Simulation summary

transition-state theory on optB88-vdW//r2SCAN+rVV10 predicts that bis(hexafluoroacetylacetonato)copper adsorbed on a full inhibitor layer of aniline (bound by aniline → C6H6N* + ½ H2; 1.9 per nm²) on bare Ru(0001) (1.57 nm² cell) (remark: not checked against measurements; with estimated vibrations) has an E$_a$(molecular desorption, 250 °C) in the Arrhenius rate law of 2.62 eV, a log10 of the rate coefficient for molecular desorption in s⁻¹ at 150 °C of -9.9, a log10 of the rate coefficient for molecular desorption in s⁻¹ at 250 °C of -3.9 and a log10 of the rate coefficient for molecular desorption in s⁻¹ at 350 °C of 0.2.

transition-state theory on optB88-vdW//r2SCAN+rVV10 predicts that tricarbonyl(2,3-dimethylbutadiene)ruthenium adsorbed on clean WC(0001) (W-terminated) (simulation cell cross-section 0.88 nm²) (remark: not checked against measurements) has an E$_a$(molecular desorption, 250 °C) in the Arrhenius rate law of 4.98 eV, a log10 of the rate coefficient for molecular desorption in s⁻¹ at 150 °C of -37.6, a log10 of the rate coefficient for molecular desorption in s⁻¹ at 250 °C of -26.3, a log10 of the rate coefficient for molecular desorption in s⁻¹ at 350 °C of -18.6 and a log10 of the rate coefficient for molecular desorption in s⁻¹ at 450 °C of -13.1.